r2SCAN meta-GGA gives La₃CoZn (C2/m) (remark: another defect is cheaper) a formation energy of the most stable exchange antisite pair of 0.66 eV.
r2SCAN meta-GGA predicts that MnCo₂Ga₃ (P4/mmm) has a formation energy of the most stable exchange antisite pair of 0.45 eV.
r2SCAN+rVV10 gives Cu₂SiTe₃ (Imm2) (elements: metals) a formation energy of the most stable exchange antisite pair of 1.17 eV.
r2SCAN meta-GGA predicts that AgCuZnGeTe₄ (I4̄) (elements: metals) has a formation energy of the most stable exchange antisite pair of 0.13 eV.
r2SCAN meta-GGA predicts that Sc₅Ni₂Bi (I4/mcm) has a formation energy of the most stable exchange antisite pair of 1.16 eV.
r2SCAN+rVV10 predicts that Hg₂SnSe₄ (I4̄) has a formation energy of the most stable exchange antisite pair of 0.92 eV.
r2SCAN+rVV10 predicts that AgAl₃As₂Te₂ (P4̄m2) has a formation energy of the most stable exchange antisite pair of 0.95 eV.
r2SCAN meta-GGA predicts that NiCuAl (P3̄m1) (elements: metals) has a formation energy of the most stable exchange antisite pair of -0.06 eV.
r2SCAN meta-GGA gives V₂Re (P3̄m1) a formation energy of the most stable exchange antisite pair of 0.32 eV.
r2SCAN+rVV10 gives BeCdSi2P4 (I-4) (elements: metals) a formation energy of the most stable exchange antisite pair of -0.13 eV.
r2SCAN meta-GGA gives Ca₆Cu₂Sn₇ (C2/m) a formation energy of the most stable exchange antisite pair of 0.85 eV.
r2SCAN meta-GGA predicts that Nd₄Mg₃Co₂ (P2/m) has a formation energy of the most stable exchange antisite pair of 0.87 eV.
r2SCAN meta-GGA gives MnAl₂Si (P2₁/c) (elements: metals) a formation energy of the most stable exchange antisite pair of 0.33 eV.
r2SCAN meta-GGA gives spinel CdAl2S4 (Fd-3m) a formation energy of the most stable exchange antisite pair of 0.55 eV.
HSE06 hybrid DFT gives ordered Mg₀.₅Hg₀.₅Se (I4̄2d) (elements: metals) a formation energy of the most stable exchange antisite pair of -0.01 eV.
r2SCAN meta-GGA gives BaSiN₂ (Cmce) a formation energy of the most stable exchange antisite pair of 9.39 eV.
r2SCAN meta-GGA gives Ti₂Co₅BeB₂ (P4/mbm) a formation energy of the most stable exchange antisite pair of 1.37 eV.
r2SCAN+rVV10 predicts that CaAg₂Te₂ (P3̄m1) (elements: metals) (remark: another defect is cheaper) has a formation energy of the most stable exchange antisite pair of 1.14 eV.
r2SCAN meta-GGA gives ZrCoGe (Pnma) a formation energy of the most stable exchange antisite pair of 2.53 eV.
r2SCAN meta-GGA gives Ca3Pd2Zn2P4 (P-3m1) a formation energy of the most stable exchange antisite pair of 1.03 eV.
r2SCAN meta-GGA predicts that Co₇Ga₃ (C2/m) has a formation energy of the most stable exchange antisite pair of 0.08 eV.
r2SCAN+U gives MnSiO₃ clinopyroxene a formation energy of the most stable exchange antisite pair of 2.28 eV.
r2SCAN meta-GGA gives CsCl-type FeRh a formation energy of the most stable exchange antisite pair of 0.82 eV.
r2SCAN meta-GGA gives MnPt (P4/mmm) a formation energy of the most stable exchange antisite pair of 1.86 eV.